Within a mean-field microkinetic model on rev-vdW-DF2 (worse than guessing on published processes), thermal ALD of Pt on Pt(111) from Pt(CH3)2(cod), then CH3OH (doses: 10 Pa for 2 s then 100 Pa for 10 s, with 5 s purges, cod: 1,5-cyclooctadiene) (remark: this model missed its lab check; the precursor already loosens a ligand as it lands; the model has no sink for the precursor's carbon, so any that stays limits growth; no growth of Pt, with solid C favoured; that may be false, as this functional puts deposition too far uphill) is found to have a net per-cycle Pt growth at 100 °C of 0.00 atoms/nm², a net per-cycle Pt growth at 200 °C of 0.00 atoms/nm², a net per-cycle Pt growth at 300 °C of 0.00 atoms/nm² and a net per-cycle Pt growth at 400 °C of 0.00 atoms/nm².